Formula & System & Theory & Remark & Smallest-magnitude principal value of the ¹⁷⁷Hf hyperfine tensor [MHz] & Hafnium-177 hyperfine interaction tensor eigenvalue with the middle absolute value [MHz] & Largest-magnitude principal value of the ¹⁷⁷Hf hyperfine tensor [MHz] \\
\hline
m-hafnium oxide & hafnium-site titanium neighboring hafnium-site barium, charge -3, spin 1/2, about C1 symmetry, nucleus: Hf with 7 O at 2.03 to 2.26 Å, 3.34 Å from the atom with the most spin & DFT-HSE06 & hardly checked against measurements for such a metal; the isotropic part lacks core polarization & 6.98 & 7.52 & 8.16 \\